DFT results

crystal & space group & case & method & remark & result & lab value \\
\hline
CuAu$_{2}$InO$_{6}$ & C2/c & - & r2SCAN+U+rVV10 & - & heat of formation -0.70 eV per atom & - \\
Y$_{2}$ZnGe$_{2}$ & C2/m & - & DFT-r2SCAN & metallic, and in good metals electrons carry most of the heat & bulk modulus divided by modulus of rigidity 1.57; longitudinal wave speed c$_{L}$ 4.99 km s⁻¹; S-wave velocity V$_{S}$ 2.93 km s⁻¹; mean sound velocity v$_{m}$ 3.24 km s⁻¹; θ$_{Debye}$ 350 K; κ$_{L}$,min 0.79 W/m·K & - \\
Ag$_{6}$TaNbS$_{8}$ & P$\bar{4}$m2 & - & DFT-HSE06 & - & computed SOC-corrected band gap 2.57 eV & - \\
Na10YbSn12 & I-43m & - & r2SCAN shifted to the HSE06 gap & - & direct-transition absorption coefficient α(589 nm) 24 per μm; ideal PCE at 0.5 μm absorber thickness (direct transitions only) 29.9 % & - \\
Tb$_{3}$MnB$_{7}$ & Cmcm & - & DFT-r2SCAN & - & ρλ figure of merit along the worst transport axis 96.2 ×10⁻¹⁶ Ω m² & - \\
Fr2Be3S4 & Ibam & - & r2SCAN shifted to the HSE06 gap & - & long-wavelength limit of the optical refractive index n$_{∞}$ 2.09; electronic dielectric constant 4.38; refractive index at 589 nm 2.15; birefringence in the long-wavelength limit 0.033; Δn at 589 nm 0.034; Abbe number V$_{d}$ 28 & - \\
ZrPo & P6$_{3}$/mmc & - & DFT-r2SCAN & - & Zr 4d contribution to N(E$_{F}$) in states per eV per Zr atom 0.59; Po 6p contribution to N(E$_{F}$) in states per eV per Po atom 0.031 & - \\
CoNiCuAl & F$\bar{4}$3m & - & DFT-r2SCAN & - & Co 3d PDOS per atom integrated over occupied states 7.9; centre of gravity of the occupied Co 3d states with respect to the Fermi energy -2.28 eV; Ni 3d PDOS per atom integrated over occupied states 9.0; centre of gravity of the occupied Ni 3d states with respect to the Fermi energy -1.98 eV; Cu 3d PDOS per atom integrated over occupied states 9.7; centre of gravity of the occupied Cu 3d states with respect to the Fermi energy -3.22 eV & - \\
dicobalt arsenide & Amm2 & - & DFT-r2SCAN & - & second-order elastic constant C$_{44}$ 64.5 GPa; second-order elastic constant C$_{55}$ 73.8 GPa; second-order elastic constant C$_{66}$ 68.2 GPa & - \\
FeRh$_{4}$Ir$_{4}$ & I4/mmm & 193Ir Mössbauer spectroscopy & DFT-r2SCAN & - & δ$_{IS}$ (Ir, rel. to Ir metal) 0.58 mm/s & - \\
Sr$_{3}$BiO$_{3}$Cl$_{3}$ & Pnma & - & DFT-r2SCAN & - & splitting of the top two valence bands 0.00 eV & - \\
half-Heusler ScNiBi & - & - & DFT-r2SCAN & - & average QTAIM charge of Sc 1.52 e; average QTAIM charge of Ni -0.86 e; average QTAIM charge of Bi -0.66 e & - \\
Eu$_{3}$BeO$_{5}$ & Pnma & - & DFT-r2SCAN & - & nearest-neighbour Be–O distance 1.60 Å; nearest-neighbour Eu–O distance 2.34 Å & - \\
Ca$_{2}$NiIr$_{3}$Sn$_{4}$ & P$\bar{4}$m2 & 193Ir Mössbauer spectroscopy & DFT-r2SCAN & - & mean isomer shift δ with respect to metallic iridium 0.21 mm/s & - \\
V$_{2}$Pd$_{5}$Au & Pbam & - & DFT-r2SCAN & - & V/N 15.0 Å^3/atom & - \\
La$_{2}$Cu$_{3}$Ag & Fmmm & - & DFT-r2SCAN & - & electric field gradient V$_{zz}$ at Ag 11.5 ×10²¹ V/m²; Ag quadrupolar asymmetry parameter η$_{Q}$ 0.05 & - \\
AlBi₂Y₆ & P6̄2m & - & r2SCAN+rVV10 & - & Drude plasma frequency 1.55 eV; √⟨v_F²⟩ 1.85 ×10⁵ m/s; resistivity–mean free path product (ρλ) 46.5 ×10⁻¹⁶ Ω m²; lowest Drude plasma frequency 1.19 eV; largest principal plasma frequency 2.09 eV; ρ × λ (best axis) 29.9 ×10⁻¹⁶ Ω m² & - \\
Ca$_{8}$Bi$_{5}$I & I$\bar{4}$ & - & r2SCAN+rVV10 & - & average QTAIM charge of Ca 1.38 e; average QTAIM charge of Bi -2.01 e; average QTAIM charge of I -0.96 e & - \\
Mg$_{4}$Ni$_{5}$Sn$_{6}$ & R3m & - & DFT-r2SCAN & - & reflectivity at 450 nm 46 %; reflectivity at 550 nm 51 %; reflectivity at 633 nm 52 %; reflectivity at 650 nm 53 % & - \\
Tl$_{3}$AgMn$_{2}$Cl$_{8}$ & P$\bar{3}$m1 & - & r2SCAN+U+rVV10 & - & nearest-neighbour Mn–Cl distance 2.30 Å; nearest-neighbour Ag–Cl distance 2.68 Å; nearest-neighbour Tl–Cl distance 2.95 Å & - \\
Y$_{2}$CoSn$_{6}$ & Cmmm & - & DFT-r2SCAN & - & V/N 24.1 Å^3/atom & - \\
rock-salt manganese telluride & - & - & DFT-HSE06 & - & computed band gap E$_{g}$ 0.94 eV & MnTe (hexagonal, P63/mmc): optical gap 1.35 eV (80 K, optical absorption) \\
Sm$_{9}$Ga$_{4}$ & I4/m & - & DFT-r2SCAN & - & ρλ figure of merit along the worst transport axis 54.3 ×10⁻¹⁶ Ω m² & - \\
Ta$_{3}$Mn$_{7}$FeAl & P3m1 & - & DFT-r2SCAN & - & d ln μ/d ln V of the magnetic moment μ 2.49; bulk modulus of elasticity 132 GPa & - \\